DFT results

r2SCAN meta-GGA predicts that Ge on Al's site next to a vacancy of O in α-Al2O3 (space group R-3c) (net spin 0 μB at charge -1 and 1 μB at charge -2) (remark: a lower electronic state was found; other motions may carry the capture; the carrier changes its orbital on the way; one vibration describes it poorly; such barriers missed their lab check, and real ones can be far lower) has a hole capture barrier from Marcus theory (initial charge state -2) of 2.12 eV.
r2SCAN meta-GGA predicts that an In–Pt defect pair (InSi–PtSi) in Si (net spin 1 μB at charge 0 and 0 μB at charge -1) (remark: such barriers missed their lab check, and real ones can be far lower) has a Marcus barrier for conduction-band electron capture by the 0 charge state of 0.01 eV and a hole capture barrier from Marcus theory (initial charge state -1) of 0.34 eV.
r2SCAN meta-GGA gives a P–H defect pair (P_Si–H_i) in quartz (O2Si) (space group #154) (net spin 0 μB at charge +2 and 1 μB at charge +1) (remark: a lower electronic state was found; it has rearranged away from the named sites; one charge is never the lowest (negative U); the pair isn't bound at some charges; the carrier changes its orbital on the way; one vibration describes it poorly; from an extrapolated curve; such barriers missed their lab check, and real ones can be far lower) a Marcus barrier for conduction-band electron capture by the +2 charge state of 0.02 eV and a hole capture barrier from Marcus theory (initial charge state +1) of 0.13 eV.
DD-r2SCAN gives a Be–vacancy defect pair (BeGa–VAs) in AsGa (net spin 1 μB at charge +1 and 0 μB at charge 0, in a metastable form at charge +1 and 0) (remark: one charge is never the lowest (negative U); other motions may carry the capture; one vibration describes it poorly; from an extrapolated curve; such barriers missed their lab check, and real ones can be far lower) a Marcus barrier for conduction-band electron capture by the +1 charge state of 0.09 eV.